DFT results

GGA-PBEsol predicts that antipolar orthorhombic (Pbca) Hf0.5Zr0.5O2 with Ge on 6.25% of the cation sites (clamped to the polar phase's (001) plane at 0% biaxial strain, in its own lowest orientation, one quasi-random Hf15Zr15Ge2O64 cell) (remark: not checked against measurements) has a film energy relative to the polar orthorhombic phase (Pca2_1) film of 14.3 meV per formula unit.
r2SCAN+rVV10 predicts that an I dopant on a Te site in monoclinic As2Te3 (on the 4i site with 3 As neighbours at a mean 2.82 Å) has a Bader charge on I for defect charge state q = +1 of -0.18 e and a Bader charge on I for defect charge state q = -1 of -0.40 e.
r2SCAN-D4/SMD//B3LYP-D4 gives aqueous W–O hydrolysis (cluster: WO2(OH)-OWO2OH, model for: WO3, reagent: H2O, assisting species: NH3) (3 further explicit waters, etchant at 1 mol/L, hydrolysis) (remark: this method missed its lab check; the metal has fewer neighbors than in many solids, so may react far more easily than its film; the metal may hold too few waters; ωB97M-V's barriers on metals are below measured ones; forms with a further bridge, which can be much lower, were left out) a free energy of activation ΔG_act (25 °C, max. rise from reactants or any prior minimum) of 42.8 kJ mol⁻¹ and a log10 of the per-bond transition state theory rate in s⁻¹ at 25 °C in 1 M etchant of 5.3.
r2SCAN with half a core hole gives an O atom (neighbours Ga at 1.80 Å (which has 4 O), Zn at 1.92 Å (4 O), Zn at 1.94 Å (2 O); 2.68 Å from the defect) at an O vacancy (charge 0; the missing O was bonded to 1 Ga and 2 Zn; nearest metals Zn at 1.4 Å, Zn at 1.6 Å, Ga at 1.6 Å, Zn at 3.5 Å and Ga at 3.6 Å) in low-density a-InGaZnO4 (ρ = 5.24 g/cm³) (1 eV broadening, energy scale calibrated to ZnO's measured peak) (remark: not checked against measurements; a learned potential made the glass) an O K-edge absorption intensity at the top of peak 1 of 2 (as a cross section) of 0.97 Mb and an O K-edge XAS peak cross-section (peak 2 of 2) of 1.13 Mb.
PBEsol ΔSCF on r2SCAN+rVV10 geometries predicts that a C atom (in C3H9Si; bonded to 3 H and Si; one of 3 alike) of the adsorbed product of the step O-H* + SiMe3Cl → O-SiMe3* + HCl on am-SiO2 with a surface OH concentration of 4.1 per nm² (coverage 0.69 per nm²) (remark: not checked against measurements; one small patch, and a learned potential made the glass; the surface is metastable, as it has a lower form; the product may have lower forms) has a C 1s binding energy shift relative to C bonded to 3 H and one Si in gas-phase SiMe3Cl of -0.42 eV.
harmonic transition-state theory on r2SCAN+rVV10//rev-vdW-DF2 predicts that TaBr4* dissociation to TaBr3* + Br* over ε-TaN(10-11) with N termination (remark: the same calculation in rev-vdW-DF2 missed its lab check on barriers) has a log10 of the forward rate constant in s⁻¹ at 200 °C of 10.4, a log10 of the forward rate constant in s⁻¹ at 300 °C of 10.8, a log10 of the forward rate constant in s⁻¹ at 400 °C of 11.0 and a log10 of the reverse reaction rate per site in s⁻¹ at unit coverages and 300 °C of 3.7.
a collision-limit estimate on ωB97M(2)//PBE0-D3(BJ) gives the gas-phase reaction TaCl4(acac) → TaCl4 + acac (acac: acetylacetonato) (remark: not checked against measurements) a log₁₀ of the upper-bound high-pressure-limit rate coefficient in s⁻¹ at 200 °C of -25.2, a log₁₀ of the upper-bound high-pressure-limit rate coefficient in s⁻¹ at 300 °C of -17.1 and a log₁₀ of the upper-bound high-pressure-limit rate coefficient in s⁻¹ at 400 °C of -11.5.
optB88-vdW//r2SCAN+rVV10 predicts that the reaction Hf(NEtMe)4 → Hf(NEtMe)3* + NEtMe* (opening one of the surface's Si-Si bonds; Hf(NEtMe)4 = tetrakis(ethylmethylamido)hafnium) on Si(100)-(2×1) with H-Si-Si-H surface dimers (one H per dimer atom) (1.18 nm² cell) (remark: not checked against measurements) has an annealed-surface reaction energy, separated reactants to adsorbed products of -0.57 eV.
HSE06 on r2SCAN+rVV10 geometries predicts that polar orthorhombic (Pca21) Hf0.5Zr0.5O2 with Ga on 6.25% of the cation sites and compensating vacancies on 1.56% of the O sites (stress-free, one quasi-random Hf15Zr15Ga2O63 cell, uniform polarization reversal with the polar and spacer layers swapping roles) (remark: not checked against measurements) has a ferroelectric switching barrier of 40.4 meV per formula unit.
PBE0-D3(BJ)//ωB97X-D3(BJ) gives the removal of one hydrogen atom from an isolated MoHF2 molecule to leave MoF2 (remark: not checked against measurements) a 0 K bond dissociation energy of 2.59 eV.
r²SCAN predicts that a Ti interstitial in cubic GaP has a Bader charge on Ti for defect charge state q = +3 of 1.43 e, a Bader charge on Ti for defect charge state q = +2 of 1.31 e, a Bader charge on Ti for defect charge state q = +1 of 1.14 e, a Bader charge on Ti for defect charge state q = 0 of 1.08 e and a Bader charge on Ti for defect charge state q = -1 of 1.04 e.
GGA-PBEsol gives the coincidence interface of Al-terminated θ-CuAl2(001) with O-terminated α-quartz SiO2(0001) (matched at 3:5 surface cells, rotated by 15°, SiO2 strained by 3.5% and -0.4%) (remark: not checked against measurements; an idealized interface; the partner is strained, as a thick film wouldn't be; a lower structure may exist; the partner has distorted; the bare oxygen-rich face may have a lower form) a work of cleaving inside the CuAl2, leaving its interfacial layer attached of 2.55 J m-2.
PBE0-D3(BJ)//ωB97X-D3(BJ) gives the gas-phase ion-pair formation e⁻ + ZnMe(dmp) → ZnMe⁻ + dmp⁺ (rearranged) + e⁻ (dmp: 3-dimethylaminopropyl) (remark: not checked against measurements) a 0 K thermochemical limit for the reaction of 7.47 eV.
DD-r2SCAN gives interstitial Mo in monoclinic HfO2 (P21/c) (net spin 2 μB at charge +2 and 1 μB at charge +1, in a metastable form at charge +1) (remark: the host also self-traps holes; such values missed their lab check) a spectral width of the emission at T = 0 K (h⁺ capture, initial q = +1) of 0.50 eV.
r²SCAN predicts that interstitial H in Re (P63/mmc) (most stable site, H next to 6 Re) (remark: rough, from a coarse k-mesh) has a trace of the relaxation volume tensor of 1.8 Å³.
HSE06 predicts that a Ge dopant on a N site in beta-Si3N4 (on the N site with 3 Si neighbours at a mean 1.73 Å, net spin 1 μB at charge +2 and 0 μB at charge +1) (remark: one charge is never the lowest (negative U); such values missed their lab check) has a Franck–Condon shift dFC in charge state +2, from the geometry of charge state +1 of 0.73 eV, a Huang-Rhys parameter for charge state +2, from the relaxed geometry of charge state +1 of 12, an energy of the effective phonon mode at charge +2, 1D configuration coordinate for the +2/+1 transition of 52 meV, a Franck–Condon shift dFC in charge state +1, from the geometry of charge state +2 of 0.89 eV, a Huang-Rhys parameter for charge state +1, from the relaxed geometry of charge state +2 of 13 and an energy of the effective phonon mode at charge +1, 1D configuration coordinate for the +2/+1 transition of 61 meV.
r2SCAN on r2SCAN+rVV10 geometries gives a C atom (bonded to 2 H and 2 C; one of 2 alike) of intact adsorbed BuSH on clean RuAl(110) (coverage 1.00 per nm²) (remark: at best metastable, as a reacted form is lower) an atoms-in-molecules (AIM) charge on C in the ground state of 0.07 e.
PBEsol on rescaled r2SCAN geometries gives a suspended (100)-oriented film, 1.35 nm in thickness, of Ir (Fm-3m) (7 atomic layers, 300 K, current along [011]) (remark: not checked against measurements) a ballistic electrical conductance per unit transverse length of 29.2 G₀/nm, an area-normalized ballistic conductance of 1.69 ×10¹⁵ S/m², a specific ballistic conductance (G/A) divided by its bulk value of 0.825 and a σ/σ_bulk (same constant τ) of 0.672.
CCSD(T)//ωB97X-D3(BJ) predicts that the gas-phase ion-pair formation e⁻ + WO2H → W(O)H⁺ + O⁻ + e⁻ (remark: not checked against measurements; some of this molecule's thresholds have a large triples correction) has a 0 K thermochemical limit for the reaction of 13.79 eV.
RPBE//rev-vdW-DF2 gives the reaction Rh(CH2CHCHCH2)Cp(g) + 19/2 O2(g) → Rh(s) + 9 CO2(g) + 9/2 H2(g) + H2O(g) (remark: this method missed its lab check, putting depositions too far uphill) a ΔE_elec of reaction of -38.46 eV, a ΔG at 200 °C with each gas at 1 bar of -40.98 eV, a ΔG at 300 °C with each gas at 1 bar of -41.40 eV and a ΔG at 400 °C with each gas at 1 bar of -41.84 eV.
HSE06 predicts that a Ga vacancy with added 3 H near the interface of amorphous SiO2 on amorphous InGaZnO4 (model 2) (2.4 Å into the amorphous InGaZnO4 from interface 1) (remark: one site in one model) has a net magnetic moment (spin only) in charge state +4 of 2 μ_B and a maximum on-site spin moment from Hirshfeld partitioning, on O, charge state +4 of 0.96 μ_B.
r²SCAN predicts that wurtzite GaN (stress-free) has a clamped static relative permittivity perpendicular to the c axis of 9.61 and a static dielectric tensor component ε33 at fixed strain of 10.63.
RPBE gives NiAs-type IrSn (remark: not checked against measurements) a ballistic conductance per unit area across the (0001) plane of 0.603 ×10¹⁵ S/m², a ballistic conductance per unit area across the (10-10) plane of 0.711 ×10¹⁵ S/m², a ballistic conductance per unit area across the (11-20) plane of 0.699 ×10¹⁵ S/m², a ballistic conductance per unit area across the (10-11) plane of 0.669 ×10¹⁵ S/m² and an orientation-averaged ballistic conductance per unit area of 0.658 ×10¹⁵ S/m².
BEEF-vdW on rev-vdW-DF2 geometries gives an ordered monolayer of the alcohol C4H10O (R-OH → RO* + H*, R = butyl, H* on a surface anion) on bare m-WO3(001) surface (3.69 molecules per nm², 2 per cell) (remark: this kind of calculation missed its lab check; such changes were mostly too negative; protons moved, so the layer isn't quite the equation's product) a work function change upon coating (vacuum level shift, no band bending) of -2.02 eV.